Calculated properties

We ran r2SCAN+rVV10 on Sr2CaBr6 (space group P21/c) and found that its ΔH_f is -2.37 eV per atom.
We ran vdW-DF-cx on Ba3CaBiI5 (space group Cmmm) and found that its ΔH_f is -1.55 eV per atom.
When Li2Al2SeSCl4 (space group Cc) is calculated with r2SCAN+rVV10, the ΔH_f is -1.71 eV per atom.
We ran r2SCAN+rVV10 on Eu3AsI3 (space group I4132) and found that its ΔH_f is -1.78 eV per atom.
When ScMgAl2 (space group Fm-3m) is calculated with r²SCAN, the ΔH_f is -0.18 eV per atom.
We ran r²SCAN on U8C7As4 (space group P2/m) and found that its ΔH_f is -0.64 eV per atom.
We ran r²SCAN on K2BaPo2 (space group C2/m) and found that its ΔH_f is -1.35 eV per atom.
We ran r2SCAN+rVV10 on Si4O7(OH)2 (space group P21) and found that its ΔH_f is -2.63 eV per atom.
We ran r²SCAN on CsAuGa (space group I-42m) and found that its ΔH_f is -0.22 eV per atom.
We ran r²SCAN on BaSrRh4Ge4 (space group P4/mmm) (spin-unpolarized) and found that its ΔH_f is -0.83 eV per atom.
When wurtzite-stannite Cu2HgSiSe4 is calculated with r²SCAN, the ΔH_f is -0.35 eV per atom.
We ran r2SCAN+U on As2O5 (space group I213) and found that its ΔH_f is -1.11 eV per atom. Measurements on As2O5 (P212121) find a formation enthalpy of -918 kJ/mol (298 K).
When MnO2 (space group I41/amd) is calculated with r²SCAN, the ΔH_f is -1.92 eV per atom. Measurements on MnO2 (Braunstein) find a formation enthalpy of -520 kJ/mol (298 K).
We ran r²SCAN on C14 FeBe2 (space group P63/mmc) and found that its ΔH_f is -0.23 eV per atom.
When alpha-SnO (space group P4/nmm) is calculated with r2SCAN+rVV10, the ΔH_f is -1.43 eV per atom. Experimentally, SnO (P4/nmm) has a formation enthalpy of -68.4 kcal/mol (single crystal, 298 K).
When AlRuO4 (space group P21/c) is calculated with r²SCAN, the ΔH_f is -1.98 eV per atom.
When BaLaCo2O5 (space group Pmma) is calculated with r2SCAN+U, the ΔH_f is -2.36 eV per atom.
We ran r2SCAN+rVV10 on NaAgS (space group F-43m) and found that its ΔH_f is -0.67 eV per atom.
We ran r2SCAN+rVV10 on Bi2Se3 (space group P63cm) and found that its ΔH_f is -0.34 eV per atom. When Bi2Se3 (R-3m) is measured, the formation enthalpy is -33.9 kcal/mol (298 K, vapour pressure).
When ZrTi2Ni9 (space group R-3m) is calculated with r²SCAN, the ΔH_f is -0.44 eV per atom.
When MnSbO4 (space group I41md) is calculated with r2SCAN+U, the ΔH_f is -1.82 eV per atom.
We ran GGA-PBE on PrFe2SiC (space group Cmcm) (spin-unpolarized) and found that its ΔH_f is -0.38 eV per atom.
When BaAg4PbS4 (space group P-3m1) is calculated with HSE, the ΔH_f is -0.66 eV per atom.
When 1T'''-MoS2 (space group P31m) is calculated with r2SCAN+D4, the ΔH_f is -0.81 eV per atom. In experiments on MoS2 (molybdenite, C7, P63/mmc), the formation enthalpy is -0.9539 eV/atom (298.15 K).